Simulation summary

1. trigonal IrTe$_{2}$: r2SCAN+rVV10 formation enthalpy -0.30 eV per atom
2. Zn(NO$_{3}$)$_{2}$ (R$\bar{3}$): r2SCAN+rVV10 formation enthalpy -0.64 eV per atom [experiment: Zn(NO3)2 (Pa-3): formation enthalpy -115.1 kcal/mol]
3. Au$_{3}$AsSe$_{3}$ (R3c): r2SCAN+rVV10 total magnetic moment per atom 0.00 Bohr magnetons per atom
4. Rb$_{2}$GeF$_{6}$ (P6$_{3}$mc): r²SCAN max. k_t² 0.0 %, highest longitudinal piezoelectric charge constant 1.1 pC/N, piezoelectric coefficient e$_{33}$ along the direction of its maximum 0.03 C/m², maximum effective transverse piezoelectric coefficient e$_{31}$,f 0.06 C/m², highest longitudinal piezoelectric g constant 21.6 mV m/N, largest ratio of the squared effective piezoelectric coefficient e$_{31}$,f to the absolute permittivity 0.1 GPa